Computed values

Formula, Case, Theory, Ta–N(leaving group) Wiberg bond index, IAO atomic charge at the Ta centre [e], Leaving-nitrogen IAO charge [e]
third transition state in the aqueous cleavage of the Ta-N bond of TaO(OH)2-NHTaO(OH)2 (a cluster model of the oxidised surface of a nitride of Ta) by HF2⁻, "3 further explicit waters, etchant at 1 mol/L, a path on which the metal first binds the new group; at this point: Ta-N breaks", ωB97M-V/SMD//B3LYP-D4, 0.04, 2.01, -0.95